Computed values

The band of the O-H stretch of hydrogen-bonded OH bonded to Si (the lower in wavenumber of 2 such; one mode per cell) at the reacting site after the step O-Hf(C5H5)(NMe2)2* → O-HfH(C5H5)(NMe2)* + MeN=CH2 (earlier: HfCp(NMe2)3 binds at O-H and loses NMe2 as HNMe2) on SiO2(101) (α-cristobalite, 4.9 single silanols/nm²) (1.6 nm² per periodic cell) was studied in rev-vdW-DF2 (remark: such values missed their lab check in r2SCAN+rVV10; the product may have lower forms), where its harmonic wavenumber equals 3345 cm-1.
Within rev-vdW-DF2, Ni(iPr-dad)2 adsorbed on Ni/Si-terminated NiSi(111) precovered with 7.8 Ni per nm² (1.54 nm² cell, iPr-dad: 1,4-diisopropyl-1,4-diazabutadiene) is found to have a net Bader charge on the adsorbate of -0.28 e, a work function change on adsorption of -1.13 eV and a highest harmonic wavenumber of the adsorbate of 3065 cm-1.